Calculations on Co2Rh4Be3Al2 (space group R-3m, rhombohedral) with DFT-r2SCAN yield a net magnetic moment μ of 0.00 Bohr magnetons per atom.
Calculations on Au7Sn2C (space group P-31m) with DFT-r2SCAN yield a net magnetic moment μ of 0.00 Bohr magnetons per atom.
Calculations on TiSn2O4 (space group P4_2/mbc, tetragonal) with r²SCAN+rVV10 yield a net magnetic moment μ of 0.00 Bohr magnetons per atom.
With DFT-r2SCAN, we obtain for GeSiO4 (space group P2/c, monoclinic) a net magnetic moment μ of 0.00 Bohr magnetons per atom.
Calculations on Li2Mn3Al3B16 (space group P6/mmm) with DFT-r2SCAN yield a net magnetic moment μ of 0.00 Bohr magnetons per atom.
Calculations on Mg4Hf4V3N11 (space group C2/m) with DFT-r2SCAN yield a net magnetic moment μ of 0.00 Bohr magnetons per atom.
Calculations on Cu2IrO4 (space group P-1, triclinic) with DFT-r2SCAN yield a net magnetic moment μ of 0.01 Bohr magnetons per atom.
Calculations on CoNiPd6Si4 (space group P-62m) with DFT-r2SCAN yield a net magnetic moment μ of 0.00 Bohr magnetons per atom.
With DFT-r2SCAN, we obtain for CrFeB8 (space group P2_1/c, monoclinic) a net magnetic moment μ of 0.00 Bohr magnetons per atom.
Calculations on W6TcSi2 (space group I4/mmm, tetragonal) with DFT-r2SCAN yield a net magnetic moment μ of 0.00 Bohr magnetons per atom.
With DFT-r2SCAN, we obtain for Ti2RuSi (space group Pmmn, orthorhombic) a net magnetic moment μ of 0.00 Bohr magnetons per atom.
With r²SCAN+rVV10, we obtain for Pd2O(SO4) (space group I-42d, tetragonal) a net magnetic moment μ of 0.00 Bohr magnetons per atom.
With r²SCAN+U+rVV10, we obtain for Ni14O13F2 (space group P-3m1) a net magnetic moment μ of 0.00 Bohr magnetons per atom.
With r²SCAN+U, we obtain for Cu2ZnNiO5 (space group P2/m, monoclinic) (remark: the magnetic order is undecided) a net magnetic moment μ of 0.00 Bohr magnetons per atom.
Calculations on YAg2ScO4 (space group Pbcm, orthorhombic) with DFT-r2SCAN yield a net magnetic moment μ of 0.00 Bohr magnetons per atom.
With DFT-r2SCAN, we obtain for Ge2IrO6 (space group Pmn2_1, orthorhombic) a net magnetic moment μ of 0.00 Bohr magnetons per atom.
With r²SCAN+rVV10, we obtain for AlTiSe3 (space group R3m) (remark: the magnetic order is undecided) a net magnetic moment μ of 0.20 Bohr magnetons per atom.
With r²SCAN+rVV10, we obtain for AlTaWO7 (space group P2_1/c, monoclinic) a net magnetic moment μ of 0.00 Bohr magnetons per atom.
Calculations on Pa2AlC2 (space group I4/mmm) with DFT-r2SCAN yield a net magnetic moment μ of 0.00 Bohr magnetons per atom.
Calculations on O1-NiO2 (space group P-3m1, trigonal) with DFT-r2SCAN yield a net magnetic moment μ of 0.00 Bohr magnetons per atom.
With DFT-r2SCAN, we obtain for Sc4Ni2In3Si (space group Pmc21) a net magnetic moment μ of 0.00 Bohr magnetons per atom.
Calculations on Cu2IrO5 (space group P2_1/c, monoclinic) with DFT-r2SCAN (remark: the magnetic order is undecided) yield a net magnetic moment μ of 0.00 Bohr magnetons per atom.
With DFT-r2SCAN, we obtain for Fe5Pd (space group P4/mmm, tetragonal) (remark: the magnetic order is undecided) a net magnetic moment μ of 2.29 Bohr magnetons per atom.
Calculations on Fe2PdS4 (space group Fd-3m, cubic) with r²SCAN+rVV10 yield a net magnetic moment μ of 0.04 Bohr magnetons per atom.
With DFT-r2SCAN, we obtain for ZnGa2S4 (space group P-42m, tetragonal) a net magnetic moment μ of 0.00 Bohr magnetons per atom.
Calculations on Cr(BF4)F2 (space group R3m, rhombohedral) with r²SCAN+U (remark: the magnetic order is undecided) yield a net magnetic moment μ of 0.12 Bohr magnetons per atom.
With r²SCAN+U, we obtain for Ni2MnO2(BO3) (space group P21/m) a net magnetic moment μ of 0.00 Bohr magnetons per atom.
Calculations on CaY6Co7C7 (space group P4_2/mmc, tetragonal) with DFT-r2SCAN yield a net magnetic moment μ of 0.00 Bohr magnetons per atom.
With DFT-PBEsol, we obtain for Li2Fe3Pd3Al8 (space group Pm-3m, cubic) a net magnetic moment μ of 0.05 Bohr magnetons per atom.
Calculations on TlFeO(CO3) (space group Pbca, orthorhombic) with r²SCAN+U yield a net magnetic moment μ of 0.00 Bohr magnetons per atom.
Calculations on La3MoO6 (space group R-3, rhombohedral) with r²SCAN+U (remark: the magnetic order is undecided) yield a net magnetic moment μ of 0.00 Bohr magnetons per atom.
With DFT-r2SCAN, we obtain for LuMoO3 (space group Cmcm) (remark: the magnetic order is undecided) a net magnetic moment μ of 0.00 Bohr magnetons per atom.